r2SCAN gives As1 Cu1 F7 Sr1 (No. 11) a crystallographic density D_x of 3.62 g/cm^3, a formation energy with respect to competing phases of 38 meV atom⁻¹ and a cohesive energy E_c of 4.17 eV/atom. r2SCAN predicts that titanium molybdenum nitride (Ti₂MoN₄) (No. 63) has a mean atomic volume of 10.5 Å³ per atom.